DFT results

formula; space group; theory; result
CaSF; Cmce; r²SCAN; "bandgap pressure coefficient α_P -9.2 meV/GPa; calculated band gap volume deformation potential 0.64 eV; calculated a_V (lowest direct gap) -0.61 eV; bulk modulus −V(∂P/∂V) 70.1 GPa"
Hf₂GeN; P6₃/mmc, no. 194; r²SCAN; "imaginary part of the dielectric constant due to interband transitions at 0.5 eV 45; imaginary part of the dielectric constant due to interband transitions at 0.75 eV 39; imaginary part of the dielectric constant due to interband transitions at 1 eV 28; imaginary part of the dielectric constant due to interband transitions at 1.25 eV 25; imaginary part of the dielectric constant due to interband transitions at 1.5 eV 22; imaginary part of the dielectric constant due to interband transitions at 2 eV 16"
MgPdGa₆; C2/m, no. 12; r²SCAN; "unscreened free-electron (Drude) plasma energy 6.83 eV; minimum principal-axis bare plasma energy ħω_p,min 6.23 eV; lowest-energy plasmon 13.60 eV; quasi-static Q_LSPR (−ε_1/ε_2) at 633 nm 0.86; solar absorptance at zero transmittance 21 %; luminous transmittance T_lum for a 10 nm thin film 12 %"
Sr₂PtGe₂; C2/m, no. 12; r²SCAN; cell volume per atom 25 A^3/atom
Mg2FePd9; P4/mmm; r²SCAN; "principal EFG component V_zz at the Mg site 0.10 ×10²¹ V/m²; (V_xx − V_yy)/V_zz at the Mg site 0.00; unsigned quadrupole coupling constant (QCC) of Mg 0.473 MHz; frequency of the uppermost Mg NQR line 0.142 MHz; principal EFG component V_zz at the Fe site -0.76 ×10²¹ V/m²; (V_xx − V_yy)/V_zz at the Fe site 0.00"
MgIn2Sn; P4mm; r²SCAN; DOS at E_F 0.42 per eV per atom
V₄N₃; I4/mmm, no. 139; r²SCAN; "plasma energy ħω_p 3.27 eV; rms Fermi velocity ⟨v_F²⟩^(1/2) 2.65 ×10⁵ m/s; electrical resistivity times electron MFP 13.2 ×10⁻¹⁶ Ω m²; ħω_p,min 2.66 eV; ω_p,max 3.54 eV; ρ_0λ along the best axis 11.7 ×10⁻¹⁶ Ω m²"
Y2ZrIr2; Immm; r²SCAN; cell volume per atom 22 A^3/atom
C₁₇H₁₄Cl₂O₃; P-1, no. 2; HSE06; "calculated E_g (direct) 2.74 eV; calculated energy gap including spin-orbit interaction 2.73 eV"
ordered NiSn₀.₅Ge₀.₅; P-6m2, no. 187; r²SCAN; "average net Bader charge per Ni atom -0.32 e; average net Bader charge per Sn atom 0.53 e; average net Bader charge per Ge atom 0.11 e"
C₇H₆ClFN₂S; P-1, no. 2; r2SCAN+rVV10; calculated band gap 3.4 eV
FeTh8S17; C2/m; r²SCAN; "principal EFG component V_zz at the Fe site 17.2 ×10²¹ V/m²; (V_xx − V_yy)/V_zz at the Fe site 0.29"